{"compound": "gaseous MnI3", "system": "name: manganese triiodide", "method": "binary-encounter-Bethe (BEB) theory on Hartree-Fock orbitals with an ωB97M-V threshold", "remark": "not checked against measurements; its ionization threshold is unsure; Hartree-Fock's electronic state may differ from DFT's; spin-contaminated", "10 eV total electron ionisation (EI) cross-section [Å²]": 0.107, "12 eV total electron ionisation (EI) cross-section [Å²]": 1.74, "15 eV total electron ionisation (EI) cross-section [Å²]": 5.33, "20 eV total electron ionisation (EI) cross-section [Å²]": 9.98, "30 eV total electron ionisation (EI) cross-section [Å²]": 15.1, "50 eV total electron ionisation (EI) cross-section [Å²]": 17.9}